RbBaBr3 (space group Pmmn)
functional: HSE12s
computed electronic band gap: 5.3 eV

cadmium selenide (space group C2)
functional: hybrid DFT (HSE06)
remark: doubtful
computed electronic band gap: 0.9 eV
expt.: CdSe (α, P63mc): band gap = 1.74 eV (298 K)